Simulation summary

[r2SCAN ΔSCF on r2SCAN+rVV10 geometries] hydroxyl-covered (0001) face of alpha-Al2O3 bearing 15.3 bridged OH groups per square nanometre, Al atom (in CH3Al; bonded to C, and to 3 O of the surface) of the adsorbed product of the step O-H* + O-AlMe2* → (O)2AlMe* + CH4 (earlier: AlMe3 monomer binds at O-H and loses Me as CH4), surface coverage 0.73 nm⁻² (remark: its lab check passed, but had no case like this; its calibration, in a metal, may not carry over; the product may have lower forms): core-level Al 2p3/2 binding energy (from the vacuum level of the adsorbate-free surface, calibrated to one measured line) = 77.39 eV